Computed values

c-BN, Hf_i center, minimum-energy geometry along the jump path
functional: DFT (PBEsol)
remark: not checked against measurements
minimum eigenvalue of the elastic dipole tensor P(q = +2), electron chemical potential at the VBM (positive for a defect that expands the host): 47.5 eV
middle eigenvalue of the elastic dipole tensor, charge state +2, EF at the valence band maximum (positive for lattice expansion): 59.1 eV
maximum eigenvalue of the elastic dipole tensor Pij for q = +2 and EF = E_VBM (positive = expansive): 84.7 eV

GaP, Mo_Ga center, minimum-energy configuration at every charge state
functional: HSE06 hybrid DFT
remark: not checked against measurements
lowest principal value of the force dipole tensor at defect charge q = 0 (positive when it dilates the crystal): 0.6 eV
intermediate eigenvalue of the elastic dipole tensor in charge state 0 (positive for lattice expansion): 0.6 eV
highest principal component of the elastic dipole tensor, P_max (charge state 0, positive for expansion of the host): 2.0 eV

monoclinic HfO2 (P2_1/c, monoclinic), nearest-neighbor Ca_Hf–C_O pair, minimum-energy configuration at every charge state
functional: HSE06 hybrid DFT
remark: the pair may not be bound; the supercell may bias an open shell's anisotropy; not checked against measurements
minimum eigenvalue of the elastic dipole tensor P(q = -3), electron chemical potential at the VBM (positive for a defect that expands the host): 13.5 eV
middle eigenvalue of the elastic dipole tensor, charge state -3, EF at the valence band maximum (positive for lattice expansion): 20.9 eV
maximum eigenvalue of the elastic dipole tensor Pij for q = -3 and EF = E_VBM (positive = expansive): 29.3 eV

3C-SiC, nearest-neighbor B_Si–Al_Si pair, minimum-energy configuration at every charge state
functional: r2SCAN meta-GGA
remark: the pair may not be bound; not checked against measurements
minimum eigenvalue of the elastic dipole tensor P(q = -2), electron chemical potential at the VBM (positive for a defect that expands the host): -3.6 eV
middle eigenvalue of the elastic dipole tensor, charge state -2, EF at the valence band maximum (positive for lattice expansion): -3.0 eV
maximum eigenvalue of the elastic dipole tensor Pij for q = -2 and EF = E_VBM (positive = expansive): -2.4 eV

alpha-Al2O3 (R-3c), Ca on Al's site next to Y on Al's site, in its lowest form at each charge
functional: HSE06 hybrid DFT
remark: not checked against measurements
minimum eigenvalue of the elastic dipole tensor P(q = -1), electron chemical potential at the VBM (positive for a defect that expands the host): 21.8 eV
middle eigenvalue of the elastic dipole tensor, charge state -1, EF at the valence band maximum (positive for lattice expansion): 48.8 eV
maximum eigenvalue of the elastic dipole tensor Pij for q = -1 and EF = E_VBM (positive = expansive): 51.4 eV

zircon-type HfSiO4, Co_i center, minimum-energy geometry along the jump path
functional: DD-r²SCAN
remark: a rival form or path lies close; the supercell may bias an open shell's anisotropy; not checked against measurements
lowest principal value of the force dipole tensor at defect charge q = 0 (positive when it dilates the crystal): 5.7 eV
intermediate eigenvalue of the elastic dipole tensor in charge state 0 (positive for lattice expansion): 9.8 eV
highest principal component of the elastic dipole tensor, P_max (charge state 0, positive for expansion of the host): 16.9 eV

bixbyite In2O3 (Ia-3), Mg on In's site next to Si on In's site, in its lowest form at each charge
functional: HSE06 hybrid DFT
remark: not checked against measurements
lowest principal value of the force dipole tensor at defect charge q = 0 (positive when it dilates the crystal): -16.5 eV
intermediate eigenvalue of the elastic dipole tensor in charge state 0 (positive for lattice expansion): -13.0 eV
highest principal component of the elastic dipole tensor, P_max (charge state 0, positive for expansion of the host): -8.7 eV

hexagonal La2O3 (P-3m1, trigonal), nearest-neighbor O_i–Zr_La pair, minimum-energy configuration at every charge state
functional: HSE06 hybrid DFT
remark: not checked against measurements
minimum eigenvalue of the elastic dipole tensor P(q = +1), electron chemical potential at the VBM (positive for a defect that expands the host): -3.2 eV
middle eigenvalue of the elastic dipole tensor, charge state +1, EF at the valence band maximum (positive for lattice expansion): -0.9 eV
maximum eigenvalue of the elastic dipole tensor Pij for q = +1 and EF = E_VBM (positive = expansive): 8.8 eV